compound; case; method; distance from the F solute to the nearest Mo atom [Å]; Bader charge of the F solute [e]; Voronoi volume of the F solute [Å³]
F at the Σ3 (111)[1-10] symmetric tilt grain boundary of bcc Mo; ground-state solute position, one solute per 0.69 nm² of boundary; r²SCAN; 2.21; -0.81; 12.4